{"compound": "Mo in place of an interfacial Ni atom in the NiAl(110)/Ru(0001) coincidence cell", "system": "on the Ni site 1.3 Å from the interface, 1 solute atom per 0.93 nm², 8:15 surface cell match, 30° rotation, Ru strained by -0.2% and -2.2%", "method": "r2SCAN", "remark": "not checked against measurements; an idealized interface, with no sites tried inside the Ru", "energy change on moving the solute from a substitutional site in bulk NiAl to the segregation site [eV]": -0.63}